First-principles data

formula  case  theory  remark  etch product desorption energy [eV]
(01-12) GaF3 at the fivefold site  reaction Ga(HCOO)* + 2 F* → Ga vacancy + GaF2(HCOO)(g) at a top Ga atom (originally bonded to 5 F), 2.01 nm² supercell  r2SCAN+rVV10  not checked against measurements  5.43